Calculations on the band of the O-H stretch of weakly hydrogen-bonded OH bonded to Si (mixed with the O-H stretch of hydrogen-bonded OH bonded to Hf; one mode per cell) at the reacting site after the step O-HfBr3* + H2O → O-HfBr2(OH)* + HBr (earlier: HfBr4 binds at O-H and loses Br as HBr) on OH-terminated α-cristobalite SiO$_{2}$(101) with 4.9 single Si-OH groups per nm² (1.6 nm² cell) with r²SCAN+rVV10 (remark: the product may have lower forms) yield a mean bond distance of the stretching bonds of 0.971 angstrom, a bond-projected interatomic force constant in Cartesian coordinates of 46.0 eV/Å², a band composition (share of the assigned motion) of 59 % and a H···O H-bond distance of 2.25 angstrom.

Calculations on a calcium-for-aluminum substitution neighboring a zirconium-for-aluminum substitution in wurtzite aluminum nitride (No. 186) (charge -1, spin 1/2, about Cs symmetry, nucleus: Zr with 5 N at 2.07 to 2.73 Å, part of the defect and with the most spin) with PBEsol on HSE06 geometries (remark: not checked against measurements) yield a ⁹¹Zr nuclear quadrupole coupling constant (NQCC) of -12.6 MHz.

With HSE06 at r²SCAN's lattice, we obtain for a carbon-for-oxygen substitution neighboring a silicon-for-hafnium substitution in ferroelectric orthorhombic hafnium oxide (charge +1, at a 4-fold site of O, C1 symmetry, local vibrational mode: the highest of 4, an asymmetric O-C-Si stretch) (remark: its lab check passed, but had no case like this) a harmonic vibrational frequency of 1024 cm-1.

With r2SCAN meta-GGA, we obtain for Zn on Ga's site next to a vacancy of As in CuAu-I ordered InGaAs2 (P-4m2) (an ordered alloy, in its lowest form at each charge) (remark: not checked against measurements) a minimum principal component of the elastic dipole tensor for q = 0 (positive = expansive) of -12.1 eV, a middle principal value of the elastic dipole tensor P$_{ij}$ at q = 0 (positive = expands the crystal) of -3.6 eV and a largest principal value of the elastic dipole tensor in charge state 0 (positive for lattice expansion) of 0.8 eV.

Calculations on platinum at a substitutional site neighboring the carbon interstitial in diamond cubic silicon (No. 227) (net spin 1 μB at charge +1 and 0 μB at charge 0, in a metastable form at charge +1) with DD-r²SCAN (remark: the same atoms are lower as another defect; the spin is unsure; from an extrapolated curve; such barriers missed their lab check, and real ones can be far lower) yield a hole capture barrier E$_{b}$ (classical, CCD, initial charge state q = 0) of 0.01 eV.

Calculations on a lone In adatom on stepped Ag(111) at the B step (triangular microfacet) with transition-state theory on RPBE with r²SCAN+rVV10's prefactor (remark: the same calculation in r2SCAN+rVV10 missed its lab check on barriers) yield a step-down hop rate per path at 25 °C of 1.7e+08 s⁻¹, a step-down hop rate per path at 100 °C of 9.7e+08 s⁻¹, a step-down hop rate per path at 250 °C of 7e+09 s⁻¹ and a step-down hop rate per path at 400 °C of 2.1e+10 s⁻¹.

Calculations on an O atom (bonded to 2 Ga and 1 Zn; 2.84 Å from the defect) at an O vacancy (charge +2; the missing O was bonded to 1 Ga and 2 Zn; nearest metals Ga at 2.3 Å, Zn at 2.4 Å, Zn at 2.9 Å, Ga at 2.9 Å and Ga at 3.1 Å) in Ga-Zn-O in the amorphous phase (Ga:Zn at. ratio 1:1) with LAK on r²SCAN geometries (remark: such values missed their lab check; a learned potential made the glass) yield a C_Q (e²qQ/h) of ¹⁷O of 4.39 MHz.

Calculations on the band of the Ga-N stretch of NH bonded to Ga and Hf (mixed with the Ga-N stretch of NH2 bonded to Ga and Hf; one mode per cell) at the reacting site after the step N-H* + HfCl4 → N-HfCl3* + HCl on GaN(10$\bar{1}$0) slab with a single H adsorbed on every top-layer N and a single NH$_{2}$ on every top-layer Ga (1.0 nm² cell) with r²SCAN+rVV10 (remark: not checked against measurements; the product may have lower forms) yield an IR intensity per cell with the field normal to the surface of 0.8 km/mol.

With LAK on r²SCAN geometries, we obtain for an In atom (bonded to 6 O; to 5 O without the defect; 2.43 Å from the defect) at an O vacancy (charge +2; the missing O was bonded to 2 In and 1 Zn; nearest metals In at 2.4 Å, In at 2.4 Å, Zn at 2.7 Å, Zn at 3.0 Å and Zn at 3.4 Å) in In-Zn-O in the amorphous phase (In:Zn at. ratio 1:3) (remark: such values missed their lab check, which had only other elements; a learned potential made the glass) a ¹¹⁵In quadrupole coupling C_Q (eQV_zz/h) of 214 MHz.

With DD-r²SCAN, we obtain for a phosphorus-for-silicon substitution neighboring the oxygen interstitial in β-silicon nitride (No. 176) (net spin 0 μB at charge +1 and 1 μB at charge 0, in a metastable form at charge 0) (remark: the pair isn't bound at some charges; such values missed their lab check) a free-to-bound emission linewidth at 0 K (hole capture in charge state 0) of 0.83 eV.

Calculations on the reaction Ru(CO)4* → Ru(CO)3* + CO* on Al-terminated RuAl(100) precovered with 13.0 H per nm² (1.07 nm² cell) with harmonic transition-state theory on optB88-vdW//rev-vdW-DF2 (remark: the same calculation in rev-vdW-DF2 missed its lab check on clean surfaces' barriers; the layer rearranges into a higher form than its reference, and a lower one may exist; it may split as it lands; the saddle has no imaginary mode on a rigid slab; may be too fast, as any rise to the separated fragments isn't counted) yield a log10 of the forward rate coefficient in s⁻¹ at 200 °C of 11.6, a log10 of the forward rate coefficient in s⁻¹ at 300 °C of 11.8 and a log10 of the forward rate coefficient in s⁻¹ at 400 °C of 11.9.

With PBEsol ΔSCF on r²SCAN+rVV10 geometries, we obtain for a surface Co atom (bonded to 9 Co, and to Ta of the adsorbate; 0.2 Å below the adsorbate-free surface's top heavy atom) beside the adsorbed product of the step TaCl5 → TaCl4* + Cl* on bare (0001)-oriented cobalt surface (coverage 1.19 per nm²) (remark: its lab check passed, but had no case like this; its calibration, in a metal, may not carry over; the product may have lower forms; about the mean of a spin-split line) a Co 2p3/2 BE (vs. E$_{F}$, one-point calibration to experiment) of 778.64 eV.

With LDA on PBEsol geometries, we obtain for randomly distributed Cr vacancies in trichromium silicide (No. 223) (6.2 per 100 lattice sites, or 8% of the Cr sites, begun with parallel moments) (remark: from only one cell) an electronic density of states at the Fermi energy, N(E$_{F}$) of 0.78 states/(eV atom).

With r²SCAN+rVV10 on rescaled rev-vdW-DF2 geometries, we obtain for inward H diffusion at Mo(100) (the most weakly bound atom of an adsorbed layer of 15.1 H atoms/nm² (12 per cell), with the others left on the surface, from its most stable site on the surface to that up to 2.15 Å deep) (remark: not checked against measurements) an overall barrier height excluding zero-point energy of 1.17 eV.

Calculations on a free-standing (001) film of 6 cation layers cut from tetragonal (P42/nmc) ZrO2 (indexed on a 3.6 × 3.6 × 5.2 Å cell, with 1 × (O replaced by NH) on each face per 26 Å² cell) with one-shot HSE06 on r²SCAN+rVV10 orbitals and geometries (remark: not checked against measurements; the bare film is only metastable) yield a substitution energy relative to the clean slab, per O replaced by NH, with NH$_{3}$ as reactant and H$_{2}$O as by-product (negative if exothermic) of 1.045 eV.

Calculations on the nearest metal to an H on metal at an O vacancy holding two H (charge 0) in underdense amorphous InGaZnO$_{4}$ of density 5.24 g/cm³ with LAK on r²SCAN geometries (remark: such values missed their lab check; a learned potential made the glass; some sites include a lasting rearrangement of the glass) yield a mean absolute ⁷¹Ga quadrupolar coupling constant C_Q over 9 sites where that atom is Ga of 17.1 MHz, a lowest gallium-71 quadrupolar coupling magnitude C_Q across 9 sites where the atom is gallium of 12.3 MHz, a magnitude of the strongest ⁷¹Ga NMR quadrupolar coupling C_Q among 9 such Ga sites of 26.5 MHz and a ⁷¹Ga NMR C_Q magnitude spread (1σ, 9 sites where that atom is Ga) of 5.1 MHz.